a photodiode's simulation (drift-diffusion, with HSE06's gap and AMSET on r2SCAN's bands) predicts that monoclinic Al<sub>2</sub>O<sub>4</sub>Sr [C2, no. 5] has a product of 3 dB bandwidth and QE of 0.00 GHz and a photodiode quantum efficiency (QE) at 213 nm of 0.00 %.
a photodiode's simulation (drift-diffusion, with HSE06's gap and AMSET on r2SCAN's bands) gives hexagonal CCuNS [P6<sub>3</sub>mc, no. 186] a product of 3 dB bandwidth and QE of 0.00 GHz and a photodiode quantum efficiency (QE) at 355 nm of 0.00 %.